First-principles data

r²SCAN predicts that monoclinic Li3NaC2O6 [C2/m, no. 12] has an average electron effective mass of 0.79 m_0. GGA-PBEsol predicts that monoclinic Al2ScInO6 [Cm, no. 8] (remark: doubtful: it relaxed to a cell whose proportions differ from the given one's by over 8%) has an average electron effective mass of 0.37 m_0. GGA-PBEsol predicts that hexagonal Mg2Cl3Br [P-6m2, no. 187] has an average electron effective mass of 0.36 m_0. GGA-PBE gives rhombohedral Sn2ZnCdO6 [R3, no. 146] an average electron effective mass of 0.16 m_0. optB86b-vdW predicts that a two-dimensional (2D) nanosheet of trigonal Sn4TeS3Se4 [P3m1, no. 156] (2 layers) has an average electron effective mass of 0.32 m_0. r²SCAN gives MgCdIn4O8 [F-43m] an average electron effective mass of 0.23 m_0. rVV10 predicts that monoclinic MoCrW2O12 [Cm, no. 8] (remark: doubtful) has an average electron effective mass of 2.99 m_0. GGA-PBEsol gives InGa3Al2As6 [Pm] an average electron effective mass of 0.04 m_0. rev-vdW-DF2 predicts that a two-dimensional (2D) nanosheet of hexagonal Ga2TeSe [P63mc, no. 186] (1 layer) has an average electron effective mass of 0.15 m_0. RPBE gives Ga4Al4N2As5P [Cm] an average electron effective mass of 0.10 m_0. optB88-vdW predicts that a sheet of ScGe2SbS5 [P3m1] (1 layer) has an average electron effective mass of 1.10 m_0. PW91 predicts that Mg6AsP3 [R-3m] has an average electron effective mass of 0.30 m_0.